First-principles data

formula; symmetry; system; functional; remark; result
tetragonal SnGaMg₅; P4/mmm; Si-for-Ga substitution, sublattice concentration 1/8; TPSS; doubtful: it includes the strain energy of another functional's geometry; substitution energy 0.16 eV
trigonal In₄P₃As; P3m1; neutral In self-interstitial, 32-atom supercell, referenced to the pure elements; PET-MAD-S 1.6 (machine-learned potential); -; formation energy 2.08 eV
IrAg2CuAl4; P3m1; (11-20) surface, 4.2 Å film; DFT-PBEsol; -; density of states within about 0.2 eV of the Fermi level 0.531 states/eV per atom
monoclinic In₂ZnAg₂S₅(010) surface; Cm; 4.0 Å thin film; DFT-r2SCAN; -; surface energy 0.38 J/m²
orthorhombic Al₃Ni₃Co(100) surface; Imm2; 6.6 Å thin film; DFT-PBEsol; doubtful; density of states within about 0.2 eV of the Fermi level 1.000 states/eV per atom
hexagonal ZrSc₂S₃; P6₃/mmc; neutral S self-interstitial, 36-atom supercell; DFT (LDA); -; density of states within about 0.4 eV of the Fermi level 0.511 states/eV per atom
trigonal Ca₂RaAs₂(11-20) surface; P-3m1; 9.7 Å thin film; DFT-PBEsol; -; ionization potential 3.57 eV
hexagonal VSe₂; P6₃/mmc; sheet, 4-layer stack; r²SCAN+D3(BJ); -; "density of states within about 0.2 eV of the Fermi level 0.348 states/eV per atom; spin polarisation near the Fermi level 61.24 %; largest spin moment on one atom 1.269 μB"
cubic PdPt₆Mg; Fm-3m; neutral Pt-on-Pd antisite, 32-atom supercell; DFT-r2SCAN; -; "mean outward shift of the defect site's first shell of neighbours 0.001 Å; largest shift of a host atom 0.003 Å"
monoclinic ZnCd₅S₅Te; Cm; -; MACE-MPA-0 (machine-learned potential); -; formation energy -0.62 eV per atom
orthorhombic InPt₄Ni₃; Pmmm; -; DFT-PBEsol; -; net magnetic moment 0.34 μB per atom
tetragonal V₂BiYO₈(100) surface; I-4m2; 7.2 Å thin film; DFT-r2SCAN; -; electron affinity 4.05 eV
beta-MoGe2; I4/mmm; (100) surface, 6.6 Å film; DFT-HSE06; -; work function 4.70 eV
tetragonal Mo₄Sc₃(100) surface; I4/mmm; 6.3 Å thin film; HISS; doubtful: it includes the strain energy of another functional's geometry; surface energy 2.28 J/m²
trigonal Al₆InScN₈; P3m1; neutral Al vacancy (site 3 of 6), 48-atom supercell, referenced to the pure elements; DFT-HSE06; doubtful: it includes the strain energy of another functional's geometry; formation energy 9.46 eV
gamma-PbGe₄O₉; -; neutral Pb-on-Ge antisite (site 2 of 3), 28-atom supercell, referenced to the pure elements; DFT-HSE06; doubtful: it includes the strain energy of another functional's geometry; formation energy 3.82 eV